RPBE run on ZrNi2Al5 (#139) (remark: not checked against measurements) finished: ρ₀λ product along a (constant mean free path approximation) = 13.9 ×10⁻¹⁶ Ω m², (ρ₀λ)_c, constant mean free path = 34.7 ×10⁻¹⁶ Ω m², direction-averaged ρ₀λ product (constant mean free path approximation) = 17.4 ×10⁻¹⁶ Ω m²
r2SCAN meta-GGA run on Hf2Pd2In (P4/mbm) (remark: not checked against measurements; the phonons aren't converged; the lattice has imaginary phonons at 295 K in one or more functionals) finished: ρ₀λ product along a (constant mean free path approximation) = 33.0 ×10⁻¹⁶ Ω m², (ρ₀λ)_c, constant mean free path = 8.17 ×10⁻¹⁶ Ω m², direction-averaged ρ₀λ product (constant mean free path approximation) = 16.4 ×10⁻¹⁶ Ω m²
r2SCAN + spin-orbit coupling run on LaPt2B (#180), r2SCAN-relaxed structure finished: ρ₀λ product along a (constant mean free path approximation) = 39.8 ×10⁻¹⁶ Ω m², (ρ₀λ)_c, constant mean free path = 25.5 ×10⁻¹⁶ Ω m², product of bulk resistivity and electron mean free path ρ_0λ (constant λ, conductivity averaged over directions) = 33.5 ×10⁻¹⁶ Ω m²
DFT (PBEsol) run on La2Zn5Pb (#63), r2SCAN-relaxed structure, a < c < b finished: ρ₀λ product along a (constant mean free path approximation) = 18.9 ×10⁻¹⁶ Ω m², product of bulk resistivity and electron mean free path for current along b, with constant mean free path = 39.4 ×10⁻¹⁶ Ω m², (ρ₀λ)_c, constant mean free path = 28.0 ×10⁻¹⁶ Ω m², product of bulk resistivity and electron mean free path ρ_0λ (constant λ, conductivity averaged over directions) = 26.3 ×10⁻¹⁶ Ω m²
LAK run on fcc calcium metal (#225), r2SCAN-relaxed structure finished: ρ₀ × λ, isotropic constant electron mean free path = 14.1 ×10⁻¹⁶ Ω m²
r2SCAN meta-GGA run on Y3Ni4B4C3 (#139), r2SCAN-relaxed structure finished: ρ₀λ product along a (constant mean free path approximation) = 17.6 ×10⁻¹⁶ Ω m², (ρ₀λ)_c, constant mean free path = 29.8 ×10⁻¹⁶ Ω m², product of bulk resistivity and electron mean free path ρ_0λ (constant λ, conductivity averaged over directions) = 20.4 ×10⁻¹⁶ Ω m²
DFT (PBEsol) run on Sc2RuIn (P4/mmm), r2SCAN structure finished: ρ₀λ product along a (constant mean free path approximation) = 22.6 ×10⁻¹⁶ Ω m², (ρ₀λ)_c, constant mean free path = 12.1 ×10⁻¹⁶ Ω m², product of bulk resistivity and electron mean free path ρ_0λ (constant λ, conductivity averaged over directions) = 17.5 ×10⁻¹⁶ Ω m²
TASK run on CsCl-type AuZn (remark: not checked against measurements; the lattice has imaginary phonons at 295 K in one or more functionals) finished: ρ₀ × λ, isotropic constant electron mean free path = 8.33 ×10⁻¹⁶ Ω m²
r2SCAN meta-GGA run on Os3Sn7 (#229), r2SCAN-relaxed structure finished: ρ₀ × λ, isotropic constant electron mean free path = 23.7 ×10⁻¹⁶ Ω m²
LAK run on 3R-Ta2CS2 (R-3m), r2SCAN structure (remark: without dispersion, so weakly bound layers or chains may lie too far apart) finished: ρ₀λ product along a (constant mean free path approximation) = 13.3 ×10⁻¹⁶ Ω m², (ρ₀λ)_c, constant mean free path = 315 ×10⁻¹⁶ Ω m², product of bulk resistivity and electron mean free path ρ_0λ (constant λ, conductivity averaged over directions) = 19.5 ×10⁻¹⁶ Ω m²
r2SCAN meta-GGA run on LiRhSn4 (#140), r2SCAN-relaxed structure finished: ρ₀λ product along a (constant mean free path approximation) = 56.0 ×10⁻¹⁶ Ω m², (ρ₀λ)_c, constant mean free path = 18.5 ×10⁻¹⁶ Ω m², product of bulk resistivity and electron mean free path ρ_0λ (constant λ, conductivity averaged over directions) = 33.4 ×10⁻¹⁶ Ω m²
HSE06 hybrid DFT run on Ca6Ag16N (#229), r2SCAN-relaxed structure finished: ρ₀ × λ, isotropic constant electron mean free path = 25.4 ×10⁻¹⁶ Ω m²